a-InGaZnO4 model prepared by cooling at 3 K/ps, H atom (neighbours Ga at 1.64 Å (which has 4 O), Zn at 1.84 Å (4 O); nearest O at 2.45 and 2.48 Å) at interstitial H (charge -1; as H on metal; nearest metals Ga at 1.6 Å, Zn at 1.8 Å, Zn at 2.5 Å, Ga at 2.6 Å and Zn at 2.7 Å); LAK on r2SCAN geometries (remark: such values missed their lab check, which had only other elements; a learned potential made the glass; usually not the lowest form at this charge); NQCC C_Q for ²H: 0.056 MHz; η_Q: 0.51